DFT results

Within DFT-HSE06, a F-for-Se substitution in GeAsSe in Pnna is found to have a distance from the F atom to its nearest neighbour, Ge (charge +1) of 1.92 Å, a displacement of the F atom from the lattice site (charge +1) of 0.82 Å, a distance from the F atom to its nearest neighbour, Ge (charge 0) of 1.82 Å, a displacement of the F atom from the lattice site (charge 0) of 0.80 Å, a distance from the F atom to its nearest neighbour, Ge (charge -1) of 1.85 Å and a displacement of the F atom from the lattice site (charge -1) of 1.07 Å.
Within r²SCAN+rVV10, a F-for-Se substitution in alpha-GeSe in Pnma is found to have a distance from the F atom to its nearest neighbour, Ge (charge +1) of 2.01 Å, a displacement of the F atom from the lattice site (charge +1) of 0.82 Å, a distance from the F atom to its nearest neighbour, Ge (charge -1) of 1.85 Å and a displacement of the F atom from the lattice site (charge -1) of 1.11 Å.